DFT results

Within r2SCAN+rVV10, the reaction La-O + H2O → La-OH + H-O of one molecule with one La-O bond in a-LaAlO3 (at one 2.22 Å bond picked for a low transition state and for a low product, with the attacked La bonded to 6 O, and the leaving O to 3 La at angles of 118° and 127° to the bond, in the product) (remark: a learned potential made the glass; other bonds change too; the molecule falls apart with no barrier; the attacked bond doesn't fully break) is found to have a r(La_attacked–O_leaving) of 2.44 Å, an internuclear distance r between the attacked lanthanum and the oxygen of the attacking molecule of 2.39 Å, a separation between the incoming molecule's O and the transferred H of 2.86 Å and an interatomic distance between the departing O and the migrating H of 0.99 Å.